{"compound": "GeSi6C6Sn", "space_group": "R3m", "system": "+2% uniaxial strain along [11-20]", "method": "GFN1-xTB (tight binding)", "density of states within about 0.4 eV of the Fermi level [states/eV per atom]": 0.077}
{"compound": "trigonal Al₆PAs₂Sb₃", "space_group": "P3m1, #156", "system": "+2.25% (0001) biaxial strain", "method": "DFT (LDA)", "electron effective mass [electron masses]": 0.21}
{"compound": "hexagonal NbWTe₄ (niobium tungsten telluride)", "space_group": "P6̄m2, #187", "system": "+0.5% axial strain in the [11̄00] direction", "method": "rev-vdW-DF2", "volume [Å³ per atom]": 26}
{"compound": "monoclinic AlBN₂", "space_group": "Cm, #8", "system": "+1% (001) biaxial strain", "method": "DFT-PBE", "remark": "doubtful", "hole mass (harmonic mean over directions) [m_e]": 0.975}